First-principles data

Hf₂ZnN(0 4 1) surface (Cmcm)
functional: r2SCAN meta-GGA
work function: 4.03 eV

Nb₂Mo(1 1 6) surface (I4/mmm)
functional: r2SCAN meta-GGA
work function: 3.76 eV